Calculated properties

Formula & Symmetry & Case & Method & Remark & Calculated band gap [eV] & measured \\
\hline
AlGa2As3 & P3m1 & P3m1 ordering, 17% unlike pairs & HSE06@PBE & - & 1.25 & - \\
HgZnSeTe & P3m1 & - & HSE06 & - & 0.66 & - \\
theta-Al2O3 & C2/m & at 7.5 GPa & HSE06@PBE & - & 6.72 & Al2O3 (θ, C2/m) at ambient pressure: band gap 7.4 eV \\
Ti3ZrO8 & C222 & - & PW91 & - & 2.22 & - \\
zinc blende magnesium selenide & - & - & PBE & - & 2.54 & band gap 4.05 eV (zinc blende, 300 K) \\
LaBiAl2O6 & P-3m1 & - & HSE06@PBE & - & 3.25 & - \\
PdIn3 & Pm-3m & on the lattice of PdCd3 & PBEsol & - & 0.00 & - \\
cotunnite (lead chloride) & Pnma & (010) plane strained biaxially by +3.6%, remaining dimensions unchanged & PBEsol & - & 3.69 & unstrained PbCl2 (orthorhombic, Pnma): band gap 4.88 eV (298 K) \\
Ga3PAs2 & Cm & - & HSE06@PBE & - & 1.35 & - \\
AgScSe2 & I41/amd & - & PBE & - & 0.27 & - \\
NiRuGeSi & P2_1 & - & PBEsol & - & 0.00 & - \\
Rb2Sn2O3 & R-3m & +0.5% biaxial strain in the (0001) plane & HSE06@PBE & - & 1.91 & - \\
Sn6C & P-31c & - & rev-vdW-DF2 & - & 0.00 & - \\
Pd4SiGe & P-6m2 & at the lattice parameters of Co4SiGe & WC & - & 0.00 & - \\
In4ZnMgO8 & F-43m & at the lattice parameters of ZnCdIn4O8 & BLYP & - & 1.04 & - \\
InScYN3 & P3m1 & uniaxial [0001] strain of -2% & GW (G0W0@PBE) & - & 2.02 & - \\
mercury telluride & Fm-3m & at the lattice parameters of PbTe & HSE03 & - & 0.00 & unstrained HgTe (zincblende, F-43m): band gap 0.0 eV (298 K, zero-gap, direct) \\
WTe2 & Pa-3 & - & r²SCAN+rVV10+SOC & - & 0.00 & WTe2 (1T'): band gap 0.06 eV (monolayer, film, epitaxial, approximate, spin-orbit gap, STS and ARPES) \\
AlInN2 & P3m1 & uniaxial [0001] strain of +2% & GW (G0W0@PBE) & - & 1.52 & Al0.5In0.5N (alloy, wurtzite, P63mc): optical gap 2.56 eV (film, sputtered on sapphire, degenerate n-type 10^20-10^21 cm-3, Burstein-Moss shifted) \\
Ba3SiS & P3m1 & under an applied pressure of 2 GPa & PBE & - & 0.37 & - \\
Pb4SSe3 & Pmm2 & - & HSE06 & - & 0.78 & - \\
GeSi7 & Pm & +1.2% uniaxial strain along [001] & AM05 & doubtful: the gap is so narrow that the bands may be crossed or inverted & 0.14 & - \\
HfTi4CN4 & R3m & - & PBE & - & 0.00 & - \\
cubic calcium titanate & - & - & vdW-DF-cx & - & 1.89 & CaTiO3 (perovskite, Pnma): band gap 3.56 eV \\